## unsupported 6-cation-layer Hf0.5Zr0.5O2 (101) slab cleaved from the tetragonal P42/nmc phase, Miller indices referred to a 3.6 × 3.6 × 5.2 Å cell, Hf and Zr alternating plane by plane, unpassivated, 2 Nd on Hf sites and 1 O vacancy per 45 Å² surface cell, dopants in the central layers
LDA on r²SCAN+rVV10 geometries results
remark: not checked against measurements; includes the doped film's leaving its phase
solution energy (taking up hexagonal Nd2O3 and giving off monoclinic HfO2): -0.438 eV per Nd
magnitude of the change on doping in the vacuum-level step: 0.39 eV